## TiNb$_{11}$ (#71), at p = 8 GPa
GGA-PBEsol results
DOS within ~0.4 eV of E$_{F}$: 1.369 states/eV per atom

## Hf$_{3}$SnSe$_{3}$Te$_{5}$ (#156), at p = 3 GPa
HSE06+D3(BJ) results
DOS within ~0.4 eV of E$_{F}$: 0.131 states/eV per atom

## Hf$_{9}$Ta$_{2}$NbO$_{3}$ (#164), -2.25% strain applied along the [0001] axis
GGA-PBEsol results
DOS within ~0.4 eV of E$_{F}$: 0.677 states/eV per atom
ΔE vs. the undeformed cell: 7.418 meV/atom
uniaxial stress (+ tensile, − compressive): -6.068 GPa

## CaLa5S8 (I-4)
LDA results
DOS within ~0.4 eV of E$_{F}$: 0.568 states/eV per atom

## Hf$_{15}$Co (#65)
GGA-PBEsol results
DOS within ~0.4 eV of E$_{F}$: 1.403 states/eV per atom

## InAl$_{2}$NAs$_{2}$ (#156)
HSE results
DOS within ~0.4 eV of E$_{F}$: 0.067 states/eV per atom

## W$_{6}$Mo$_{3}$Cr$_{3}$C$_{7}$N$_{5}$ (#1)
SOGGA results
DOS within ~0.4 eV of E$_{F}$: 0.334 states/eV per atom

## Co$_{3}$RuNi$_{4}$Si$_{4}$ (#2), under biaxial strain of +2% in the (100) plane, other dimensions fixed
GGA-PBEsol results
DOS within ~0.4 eV of E$_{F}$: 0.824 states/eV per atom
ΔE vs. the undeformed cell: 13.82 meV/atom
average in-plane stress (tensile positive): 9.655 GPa

## La$_{2}$Y$_{4}$Li$_{5}$Au (#139)
GGA-PBEsol results
DOS within ~0.4 eV of E$_{F}$: 1.103 states/eV per atom

## Y$_{3}$Rh$_{2}$ZnAu$_{2}$ (#40), [100], [001] shear strain component = +3%
vdW-DF-C09 results
DOS within ~0.4 eV of E$_{F}$: 0.594 states/eV per atom

## Ge$_{3}$Sn$_{8}$C (#156), (0001) plane strained biaxially by +1.5%
AM05 results
DOS within ~0.4 eV of E$_{F}$: 0.163 states/eV per atom

## Hf$_{6}$PtSn (#147), (0001) plane strained biaxially by +4.5%
TM results
DOS within ~0.4 eV of E$_{F}$: 0.898 states/eV per atom